Calculated properties

- gaseous Hf(CH3CH(CH3)O)(N(CH3)2)3: ωB97X-D3(BJ) dipole moment μ 0.60 D
- non-crystalline La₂Hf₂O₇, reaction Hf-O + NH3 → Hf-NH2 + H-O of one molecule with one Hf-O bond, single typical site, bond length 2.02 Å, target Hf coordination: 6 O, leaving O coordination: 2 Hf and 1 La, angles to the bond at O: 104°, 138°: r2SCAN on r2SCAN+rVV10 geometries (remark: barely checked against measurements; a learned potential made the glass; other bonds change too; probably about 0.2 eV too low, to judge by coupled cluster on molecules; the search is unsure in glasses with a metal; includes the molecule's move from another atom, where it may react more easily; the attacked bond doesn't fully break) activation energy Ea from the lowest-energy pre-reaction state at the bond 1.13 eV
- fluorinated α-Al2O3(0001), with 10.2 F per nm², ligand transfer F* + SiCl3(CH3) → Cl* + SiFCl2(CH3), which hands Cl to a top Al atom (originally bonded to 2 O and 2 F), 1.37 nm² cell: transition-state theory on HSE06-D3(BJ)//r2SCAN+rVV10 (remark: r2SCAN+rVV10 missed its lab check on barriers; the barrier may be largely the molecule's release from another site; the starting site has a lower form) log10 r (r in s⁻¹ per free site) from the gas phase at 1 Torr, 150 °C -0.4, log10 r (r in s⁻¹ per free site) from the gas phase at 1 Torr, 250 °C -0.2, log10 r (r in s⁻¹ per free site) from the gas phase at 1 Torr, 350 °C 0.0, log10 k (k in s⁻¹) at 150 °C, starting from the adsorbed state 5.6, log10 k (k in s⁻¹) at 250 °C, starting from the adsorbed state 6.8, log10 k (k in s⁻¹) at 350 °C, starting from the adsorbed state 7.7
- reaction Rh(Me-amd)(CO)2* → Rh(CH3NC(CH3)NCH2)(CO)2* + H* on Rh(111) precovered with 10.2 H per nm², 1.57 nm² cell, Me-amd: N,N'-dimethylacetamidinate: rev-vdW-DF2 (remark: this method missed its lab check on clean surfaces' barriers) ETS − E(gas-phase reactant) -2.50 eV, transition-state energy relative to that on the clean surface, both referenced to the gas phase 0.36 eV
- cyclo[C(CH₃)CH₂CH₂CHCH] on Al-terminated D0₂₃-type ZrAl₃(110): rev-vdW-DF2 (remark: this method missed its lab check) energy of formation from CH₄(g) and H₂(g) 4.72 eV
- clean Ta-terminated θ-TaN(0001), ordered monolayer of the amine C8H19N (R-NH2 → RNH2*, R = octyl), surface density 5.38 molecules per nm², 2 in each cell: rev-vdW-DF2 number of tail bonds in the gauche conformation 0 per cell, mean number of surface anchoring bonds 1 per molecule, average length of the bonds between the molecule's nitrogen and surface tantalum 2.36 Å
- Ru(acac)2(CO)2 adsorbed on Al-terminated RuAl(100) precovered with 1.9 acac per nm², 1.61 nm² cell, acac: acetylacetonate: rev-vdW-DF2 (remark: this method missed its lab check on clean surfaces; an adsorbed state may be short-lived) E_ads (negative if bound) -3.86 eV, shift in adsorption energy vs. the clean surface (positive if weaker) 0.65 eV
- H_O in a-InSnO (In:Sn = 1:1): HSE06 (relaxed in HSE06) (remark: a learned potential made the glass; not checked against measurements) standard deviation among sites of the lowest single-hop barrier for hydrogen hopping from a metal to a hydroxyl, charge state +1 0.18 eV
- polar orthorhombic (Pca21) Hf₀.₅Zr₀.₅O₂ with Sn on 6.25% of the cation sites, Hf₁₅Zr₁₅Sn₂O₆₄ SQS supercell, one configuration, matched to the polar phase's (111) plane at +2% biaxial strain, own lowest-energy orientation: HSE06 on r2SCAN+rVV10 geometries (remark: not checked against measurements) energy difference from the polar Pca2_1 film, E − E_film(Pca2_1) 0.0 meV per formula unit
- pristine Ir(111), ordered monolayer of the sulfonic acid C4H10O3S (R-SO3H → RSO3* + ½ H2, R = butyl), surface density 4.49 molecules per nm², 2 in each cell: r2SCAN+rVV10 on rev-vdW-DF2 geometries (remark: not checked against measurements; a thicker slab probably binds a little more strongly) SAM formation energy per molecule vs the unfunctionalized surface and gas-phase precursor (negative if exothermic) -1.42 eV
- 4-layer GaSe slab stacked AbbA BccB AbbA BaaB from bottom to top, stacking written from the bottom layer up, anion sites capitalized: r2SCAN+rVV10 lattice const. (fixed to the 1L value) 3.751 Å
- BiSbTe3 in P2/m, Au on Bi's site, an ordered alloy: r2SCAN+rVV10 with HSE06 band edges (remark: a further charge may be stable; this method missed its lab check) most positive stable charge state -1 e, lower limit of the stable charge states -2 e
- (111)-oriented TiN with O on every N site of the next growth layer and H attached to one of every three such O atoms, C atom (in C12H35HfN4; bonded to 3 H and N; one of 4 alike) of reacted Hf(NEtMe)4 (turned into C12H35HfN4 (with H3 from the slab, on O)), adsorbate coverage of 0.62 per nm²: r2SCAN ΔSCF on r2SCAN+rVV10 geometries (remark: its lab check passed, but had no case like this; an idealized termination; other products may be lower; the hole is probably overscreened in this small cell) C 1s core-level binding energy (CLBE, Fermi-level reference, aligned to one measured peak) 287.05 eV
- Pt in Fm3̄m, no. 225, tensile axis ∥ [100], all other σij = 0: r2SCAN (remark: a lower, probably false magnetic state was set aside; past the first instability in r2SCAN) transverse strain perpendicular to the loading direction and to [010] at 37.5% tensile strain -7.4 %, transverse strain perpendicular to the loading direction and to [010] at 40% tensile strain -7.5 %
- initially bare Al(100), after adsorbing 0.8 I per nm², removal of one surface atom as Al(g), 1.27 nm² cell: RPBE//r2SCAN+rVV10 (remark: not checked against measurements; an upper bound) lowest-energy removal cost among the sites examined, any ligands taken off the surface 3.27 eV
- isolated Au_ad on W(110) (biaxial tension, ε = 1.5%): PBEsol (remark: not checked against measurements) ΔE_hop, easy direction 0.264 eV